amorphous InGaZnO4, O atom (bonded to 2 In, 1 Ga and 1 Zn; 2.61 Å from the defect) at an O vacancy holding two H (charge 0; as two H on metals; the missing O was bonded to 2 Ga and 1 Zn; nearest metals Ga at 1.9 Å, Zn at 2.1 Å, Ga at 2.5 Å, Ga at 3.1 Å and Zn at 3.4 Å) by HSE06 on r²SCAN geometries (remark: such values missed their lab check; a learned potential made the glass) -> quadrupole coupling C_Q of ¹⁷O 2.09 MHz